First-principles data

Within r²SCAN, a germanium vacancy (V_Ge) in the vicinity of the Ge(001)-GeO2 interface (8.4 Å deep on the Ge side of interface 2, 4 Ge bonds at the site) (remark: one site in one model; one charge is only metastable; not converged with the cell's size; the same calculation in HSE06 missed its lab check) is found to have an Et − Ev (+1/0), Ge of -0.46 eV, an Et − Ev (0/-1), Ge of -0.14 eV, an Et − Ev (-2/-3), Ge of 0.48 eV and an Et − Ev (-3/-4), Ge of 0.72 eV.